Calculated properties

Q: What does r2SCAN molecular dynamics give for the recoil ejection of Mo from the surface of clean Mo(110) surface after addition of 21.5 H/nm² (kick along the outward normal to Mo, 10 Mo-Mo and 4 Mo-H bonds to the surface, 1.17 Å below the highest atom, 0.84 nm² cell at 0 K, one trajectory at 10.13 eV recoil)?
A: The magnetisation integrated within the Mo's atomic spheres at t = 112.48 fs is 4.27 Bohr magnetons, the magnetisation integrated within the Mo's atomic spheres at t = 149.63 fs is 4.47 Bohr magnetons and the magnetisation integrated within the Mo's atomic spheres at t = 202.14 fs is 4.53 Bohr magnetons.